Calculated properties

- Cd2Rb3CsGe2 [Pm]: r2SCAN mean electron effective mass 0.50 m_e